According to AM05, MgCu2TiS4 (No. 82) (remark: doubtful) has a hole effective mass (harmonic mean over directions) of 1.174 m_0.
At the r2SCAN level, KIrTeSe (No. 12) shows a hole effective mass (harmonic mean over directions) of 0.982 m_0 and an energy of mixing ΔE_mix (reference states: KIrTe2 and KIrSe2, both in space group R-3m) of 28.26 meV per atom.
At the HISS level, a 2D form of CoO8Cl2 (No. 148) (2-layer) shows a hole effective mass (harmonic mean over directions) of 3.295 m_0 and a highest spin moment of any atom of 2.740 Bohr magnetons.
At the r2SCAN+D3(BJ) level, ordered Ba0.25Sr0.75S (No. 123) shows a hole effective mass (harmonic mean over directions) of 0.574 m_0.